DFT results

HSE06 gives Ti2WNi (Fm-3m) (+0.5% uniaxial strain along [001]) a calculated electronic band gap of 0.0 eV.